compound, space group, case, theory, remark, result, observed
InAl2Sb3, P3m1, -, PBE, -, formation energy -0.14 eV per atom, -
cobalt(II) orthosilicate (Co₂SiO₄), Fd3̄m, -1.5% biaxial strain in the (001) plane, PBE, "doubtful: the average over energy may be far from the value at the Fermi level itself, and can even change the other way", D(E) averaged from about 0.4 eV below to about 0.4 eV above E_F 0.566 states/eV per atom, -
Ge4N4OS, Cm, -, PBEsol, -, m_e* 0.29 m_0, -
TiMo₂PtS₈, P3m1, "+2% biaxial strain in the (0001) plane, other dimensions held", optB88-vdW, -, D(E) averaged from about 0.4 eV below to about 0.4 eV above E_F 0.314 states/eV per atom, -
AlB3P4, P-43m, +1% uniaxial strain along [111], PBEsol, -, cell length a 4.795 Å; density ρ 2.761 g/cc; mean nearest-neighbour (NN) spacing 2.051 Å; shortest P nearest-neighbour distance 2.024 Å; d_max from P to its first coordination shell 2.238 Å, -
K3Sb, P63/mmc, at 4.5 GPa, r2SCAN, -, cell length a 5.683 Å; c lattice constant 9.920 Å; density ρ 2.861 g/cc; mean nearest-neighbour (NN) spacing 3.261 Å; shortest Sb nearest-neighbour distance 3.281 Å; d_max from Sb to its first coordination shell 3.659 Å, "K3Sb (Na3As type, P63/mmc) at ambient pressure: density = 2.35 g/cm³; K3Sb (α, P63/mmc) at ambient pressure: a = 6.03, c = 10.69 Å"
Hg₄CBr₄, I4/mmm, on the lattice of Cd4CBr4, PBE, -, mean nearest-neighbour (NN) spacing 2.696 Å; average distance from the Hg site to its first coordination shell 2.455 Å, -
CaSrFeBiO₆, F4̄3m, -, PBEsol, not the ground state, volume 13.1 Å³/atom, -
Li₂HgGa₂As, P3m1, -, PET-OMAD-S (machine-learned potential), -, formation energy -0.29 eV per atom, -
SnMoS₂Se₂, P3m1, -1.6% biaxial strain in the (0001) plane, PBE+D3(BJ), "doubtful: the k-mesh, or the interpolation on it, may be too coarse", c lattice constant 12.48 Å; density ρ 5.881 g/cc; mean nearest-neighbour (NN) spacing 2.547 Å; shortest Sn nearest-neighbour distance 2.551 Å; d_max from Sn to its first coordination shell 2.733 Å; strain perpendicular to the (0001) plane 2.215 %, -
WMo3S6Se2, Pmm2, +3.6% shear strain between [100] and [001], r²SCAN+D3(BJ), -, mean nearest-neighbour (NN) spacing 2.410 Å; shortest Mo nearest-neighbour distance 2.387 Å; d_max from Mo to its first coordination shell 2.527 Å, -
Eu4OBr6, P63mc, -, PBE+U, -, magnetization M 2.54 μB/atom, -
β-tetrabromosilane, -, "+1.5% uniaxial strain along [001], other dimensions held", LDA, -, harmonic average of the effective mass of holes over crystal directions 2.390 m_0, -
BaPbHf₂O₆, I4mm, -, LDA, -, harmonic average of the effective mass of holes over crystal directions 1.038 m_0, -
W₇Ta, C2/m, -, SevenNet-0 (machine-learned potential), -, volume 16.4 Å³/atom, -
Al2O3, R-3, -3% biaxial strain in the (0001) plane, PBE, -, strain perpendicular to the (0001) plane 1.292 %, -
Co₂Ru₂GeSi₃, Pm, -, PBEsol, -, density ρ 7.821 g/cc; mean nearest-neighbour (NN) spacing 2.345 Å; cell length a 5.624 Å; b 2.941 Å; c lattice constant 6.122 Å; cell angle beta (conventional cell) 90.08 degrees, -
ordered Hf₀.₇₅Zr₀.₂₅O₂, P4̄m2, -1.6% biaxial strain in the (100) plane, PBEsol, doubtful, harmonic average of the effective mass of holes over crystal directions 1.098 m_0, -
ordered Zr₀.₅Ti₀.₅Cu, Amm2, -1.6% biaxial strain in the (100) plane, EAM (force field), doubtful: it relaxed to a cell whose proportions differ from the given one's by over 8%, volume 15.1 Å³/atom, -
ZrNbO₄, P4̄m2, -, PBE, -, D(E) averaged from about 0.2 eV below to about 0.2 eV above E_F 0.635 states/eV per atom, -
MgZn₂O₃, P3m1, P3m1 order with 33% unlike pairs, PBE, -, formation energy -1.82 eV per atom, -
GeSb₂Se₄, -, isolated sheet, rVV10, doubtful, electron affinity χ 5.67 eV, -
InGaS₃, R3c, +0.8% biaxial strain in the (0001) plane, PBE, -, cell length a 6.497 Å; c lattice constant 17.23 Å; density ρ 4.441 g/cc; mean nearest-neighbour (NN) spacing 2.444 Å; shortest S nearest-neighbour distance 2.407 Å; d_max from S to its first coordination shell 2.705 Å, -
Al2Mo, Fm-3m, -, EAM (force field), doubtful: the cell is unstable against strain in DFT, elastic tensor component C11 24.64 GPa; elastic tensor component C12 54.00 GPa; elastic tensor component C44 -29.84 GPa, -
Sc₂SeTe₂, -, "isolated sheet, +3% uniaxial strain in its plane, at right angles to a shortest lattice vector", r2SCAN, -, electron affinity χ 4.67 eV, -
PbZrTe₃, R3m, -, rev-vdW-DF2, -, formation energy -0.61 eV per atom, -
cubic boron antimonide, -, -, GW (G0W0@PBEsol), -, calculated energy gap 1.15 eV, -
BaFeCoAs2, I-4m2, -2.4% biaxial strain in the (100) plane, PBE, -, volume 19.2 Å³/atom, -
In4GaP5, Imm2, -2.4% uniaxial strain along [001], HSE06@PBE, -, calculated energy gap 1.38 eV, "unstrained Ga0.2In0.8P (alloy, F-43m): band gap = 1.54 eV (single crystal, 300 K, direct, absorption)"
TiSeTe, P-6m2, on the lattice of MoSeTe, LDA, -, D(E) averaged from about 0.2 eV below to about 0.2 eV above E_F 0.718 states/eV per atom, -
AgCu2Al, F-43m, at 6 GPa, MS2, -, D(E) averaged from about 0.2 eV below to about 0.2 eV above E_F 0.256 states/eV per atom; mean magnitude of the group velocity on the Fermi surface 12.57 10⁵ m/s, -
chalcopyrite magnesium silicon arsenide, I4̄2d, -, GLLB-SC, -, harmonic average of the effective mass of holes over crystal directions 0.289 m_0, -